Computed values

Ba3AlO in Pm-3m, cubic
functional: PBEsol
near-Fermi-level density of states (DOS, window half-width ≈ 0.4 eV): 0.815 states/eV per atom
arithmetic mean of the Voigt and Reuss shear moduli: 18.05 GPa
Young's modulus (Voigt–Reuss–Hill average): 46.51 GPa
second-order elastic constant C11: 59.62 GPa
second-order elastic constant C12: 25.16 GPa
second-order elastic constant C44: 18.62 GPa

Sn2Si4C3Ge3 in P1, triclinic, neutral vacancy on the Si sublattice (VSi) (site 4 of 4), 24-atom cell
functional: vdW-DF2
near-Fermi-level density of states (DOS, window half-width ≈ 0.4 eV): 0.179 states/eV per atom

Sc3Au2Cu in P-3m1, trigonal, Sc-site Hf (HfSc) (next to 4 Au and 4 Cu), 16.7% Hf
functional: TM
near-Fermi-level density of states (DOS, window half-width ≈ 0.4 eV): 0.853 states/eV per atom

ordered PtSe1.6Te0.4 in P3m1, trigonal, neutral vacancy on the Se sublattice (VSe) (site 8 of 8), 45-atom cell
functional: r2SCAN
near-Fermi-level density of states (DOS, window half-width ≈ 0.4 eV): 0.282 states/eV per atom

LaIr2SnSb in Cmme
functional: PBEsol
near-Fermi-level density of states (DOS, window half-width ≈ 0.4 eV): 0.622 states/eV per atom

Sc2TiSnN in P4/mmm, tetragonal, N-site As (AsN), 1 in 6
functional: HSE12
near-Fermi-level density of states (DOS, window half-width ≈ 0.4 eV): 0.530 states/eV per atom

anti-CdI2-type Ti2O in P-3m1, Ag substituting for Ti, 1 in 18
functional: r2SCAN
near-Fermi-level density of states (DOS, window half-width ≈ 0.4 eV): 0.457 states/eV per atom

Mg6LaCu2 in P4/mmm, tetragonal, neutral Mg-on-La antisite (MgLa), 72-atom cell
functional: SOGGA11
near-Fermi-level density of states (DOS, window half-width ≈ 0.4 eV): 0.541 states/eV per atom

Cu3BiO4 in Pm-3n, neutral Bi vacancy, 32-atom cell
functional: GAM
near-Fermi-level density of states (DOS, window half-width ≈ 0.4 eV): 0.572 states/eV per atom

Ti5Au2Al in I4/mmm, tetragonal
functional: r2SCAN+SOC
near-Fermi-level density of states (DOS, window half-width ≈ 0.4 eV): 0.976 states/eV per atom

Zr4NbC5 in I4/mmm, W substituting for Zr (site 2 of 2), 25% W
functional: r2SCAN
near-Fermi-level density of states (DOS, window half-width ≈ 0.4 eV): 0.309 states/eV per atom

Ru7IrSi8 in Fmmm, orthorhombic, neutral vacancy on the Ru sublattice (VRu) (site 2 of 3), 32-atom cell
functional: HSEsol
remark: doubtful
near-Fermi-level density of states (DOS, window half-width ≈ 0.4 eV): 0.129 states/eV per atom

Ti2NbSn in Fm-3m, cubic
functional: r2SCAN-L
near-Fermi-level density of states (DOS, window half-width ≈ 0.4 eV): 0.778 states/eV per atom

HfAlC2 in P4/mmm, tetragonal
functional: PBEsol
near-Fermi-level density of states (DOS, window half-width ≈ 0.4 eV): 0.526 states/eV per atom

Rh2Ni5Al7 in P2/m, monoclinic
functional: LDA
near-Fermi-level density of states (DOS, window half-width ≈ 0.4 eV): 0.434 states/eV per atom

Hf8C3N3 in P-1, triclinic, neutral vacancy on the Hf sublattice (VHf) (site 2 of 5), 28-atom cell
functional: MS1
near-Fermi-level density of states (DOS, window half-width ≈ 0.4 eV): 0.358 states/eV per atom